As1 La1 Rh2 Sb1 in P4/nmm / r²SCAN+rVV10 / density of states within about 0.2 eV of the Fermi energy 0.635 states/eV per atom